r²SCAN run on HfZrPtCu (space group Amm2, no. 38) finished: μ_Zr = 0.11 Bohr magnetons
r²SCAN run on Zr₂Co₅AlB₂ (space group P4/mbm, no. 127) finished: μ_Zr = -0.09 Bohr magnetons, μ_B = -0.04 Bohr magnetons
r²SCAN run on YPu2F8 (space group C2/m) finished: μ_Pu = 4.77 Bohr magnetons
r²SCAN run on FePt₈Zn₂ (space group C2/m, no. 12) finished: μ_Fe = 3.49 Bohr magnetons
r²SCAN run on Mg₂NbNi₉ (space group P4/mmm, no. 123) finished: μ_Nb = -0.06 Bohr magnetons
r2SCAN+U+rVV10 run on FeRu₂(CO)₆Cl₆·8H₂O (space group P-1, no. 2) finished: μ_Fe = 3.51 Bohr magnetons
r²SCAN run on Ba₂BiRhO₆ (space group Fm-3m, no. 225) finished: μ_Rh = 0.93 Bohr magnetons, μ_O = 0.12 Bohr magnetons
r²SCAN run on Na4CeNp3S8 (space group R-3m) finished: μ_Ce = 1.04 Bohr magnetons, μ_Np = 3.65 Bohr magnetons